compound & space group & method & remark & result \\
\hline
In4NP2As & P-4m2 & GFN1-xTB (tight binding) & without LO-TO splitting & top optical phonon 387 cm-1 \\
tetragonal MnCrCaP$_{2}$ & I-4m2, #119 & PET-OMat-S (machine-learned potential) & - & bulk modulus 55 GPa \\